Task: estimate the r2SCAN+U+rVV10 result for CuMnBr₃ (P2₁/m, #11).
Answer: first-neighbor distance r(Cu–Br) 2.44 angstrom and first-neighbor distance r(Mn–Br) 2.65 angstrom

Task: estimate the DFT (r2SCAN) result for a (1 3 0)-oriented ZnTi₆N₄ surface (Cmcm, #63) (outermost layer 2 Zn, subsurface 3 Ti and, on the other side, outermost layer 3 Ti, subsurface 2 N).
Answer: surface energy averaged over both terminations 1.92 J/m2 and directionally averaged mean tensile surface stress f 3.0 N/m

Task: estimate the r2SCAN+rVV10 result for a (0 1 1)-oriented BaIn₂Se₄ surface (Fddd, #70) (outermost layer 4 Se, subsurface In, from the bulk band edges).
Answer: electron affinity 3.9 eV

Task: estimate the DFT (r2SCAN) result for the La–Ti complex (La_Hf–Ti_Hf) in ordered Hf₀.₅Zr₀.₅O₂ (Pc, #7) (ordered alloy structure) (remark: the host may rearrange around La_Hf–Ti_Hf(+1); the host may rearrange around La_Hf(+1)).
Answer: complex binding energy for (La_Hf-Ti_Hf)⁺ formed from La_Hf⁺ + Ti_Hf⁰ (isolated defects minus complex) 0.29 eV

Q: What does DFT (r2SCAN) give for a (2 1 0)-oriented RhSbS surface (P2₁3, #198) (outermost layer 2 Sb, subsurface 2 Rh, from the bulk band edges)?
A: The E_vac − E_VBM is 5.2 eV.

Q: What does DFT (r2SCAN) give for a (0 0 1)-oriented SrIrIn₄ surface (Pmma, #51) (outermost layer Sr, subsurface 2 In)?
A: The directionally averaged tensile surface stress is 1.2 N/m.

Q: What does hybrid DFT (HSE06) give for the S–Si complex (S_O–Si_Hf) in monoclinic HfO₂ (remark: S_O–Si_Hf(+4) has rearranged away from the named sites; a level of S_O–Si_Hf may be missing)?
A: The total magnetic moment in charge state +4 is 0 Bohr magnetons.

Task: estimate the r2SCAN+rVV10 result for the (010) surface of HgCdS2 (Pmn21) (ending in CdS over CdS, from the bulk band edges).
Answer: E_vac − E_VBM 6.1 eV

Q: What does r2SCAN with HSE06 band edges give for La replacing Sr (La_Sr) in Sr₃Mg₂Cu₂As₄ (P3̄m1, #164) (1a site, fractional coordinates 0, 0, 0, growth limit where the defect forms most readily) (remark: further charges may be stable)?
A: The midgap formation energy is 0.78 eV.

Q: What does r2SCAN with HSE06 band edges give for interstitial Mg (Mgᵢ) in Mg₃BN₃ (P6₃/mmc, #194) (at the allowed chemical potentials that minimize its formation energy) (remark: further charges may be stable)?
A: The E_f(q = +2, EF = E_VBM) is -1.61 eV.

Task: estimate the DFT (r2SCAN) result for the (010) surface of Y6BSe3S2 (C2/m) (ending in SeS over 2 Y).
Answer: directionally averaged tensile surface stress 0.9 N/m

Q: What does r2SCAN with HSE06 band edges give for a vacant O site (Vac_O) in weberite Ca₂Sb₂O₇ (Wyckoff site 8h, x = 0, y = 0.09, z = 0.27) (remark: further charges may be stable)?
A: The (0/2+) charge transition level above the VBM is 2.40 eV and the (0/2+) charge transition level below the CBM is 1.38 eV.

Task: estimate the r2SCAN+rVV10 result for Pd₂CrO₆ (P1̄, #2).
Answer: exfoliation energy normalised by in-plane area 24.2 meV/Å^2, E_exf per atom 63 meV/atom, exfoliation energy relative to a lower-energy bulk stacking 24.5 meV/Å^2 and monolayer E_vac − E_VBM 7.81 eV

Task: estimate the DFT (r2SCAN) result for a neutral vacant In site (Vac_In) in Ti₂In₅ (P4/mbm, #127) (Wyckoff position 2c at (0, 0.5, 0.5), In-rich limit).
Answer: unrelaxed E_form 1.68 eV and net moment change 0.5 Bohr magnetons

Q: What does DFT (r2SCAN) give for LuCoC (P4₂/mmc, #131)?
A: The first-neighbor distance r(Co–C) is 1.80 angstrom and the first-neighbor distance r(Lu–C) is 2.44 angstrom.

Q: What does r2SCAN with HSE06 band edges give for La replacing Sr (La_Sr) in ordered Sr₀.₅Ca₁.₅Ge (Pmc2₁, #26) (at the allowed chemical potentials that minimize its formation energy)?
A: The E_f(q = +1, EF = E_VBM) is -0.49 eV and the E_f(q = 0, EF = E_VBM) is 0.31 eV.